First-principles data

## 4H-carborundum, B_Si–F_C, 4H polytype, +2 charge state, Si site with 4 C neighbors at 1.88–1.89 Å and C site with 4 Si neighbors at 1.88–1.90 Å
r²SCAN results
remark: such values missed their lab check
initial-state C 1s core-level binding energy shift relative to the pristine crystal, averaged over 2 atoms at 3.2 Å from the defect center (higher value of 2 inequivalent site types at that distance): 1.05 eV
initial-state contribution to the Si 2p XPS binding-energy shift from the pristine crystal, averaged over 3 atoms 3.8 Å from the defect centre: 0.60 eV
initial-state contribution to the C 1s XPS binding-energy shift from the pristine crystal, averaged over 2 atoms 3.8 Å from the defect centre: 1.11 eV
initial-state contribution to the C 1s XPS binding-energy shift from the pristine crystal, averaged over 2 atoms 4.0 Å from the defect centre: 0.95 eV